Calculated properties

According to a mean-field microkinetic model on RPBE//rev-vdW-DF2 (worse than guessing on published processes), Rh(Me-amd)(CO)2-based thermal ALD of rhodium on rhodium (111) with H2O2 as the second reactant (doses: 10 Pa for 2 s then 100 Pa for 10 s, with 5 s purges, Me-amd: N,N'-dimethylacetamidinate) (remark: this model missed its lab check; depends on steps whose barriers are unknown; the model has no sink for the precursor's carbon, so any that stays limits growth; self-limited growth; not yet steady; growth that counts as self-limited may still rise with the dose) has a net Rh growth per cycle (300 °C) of 6.7 atoms/nm².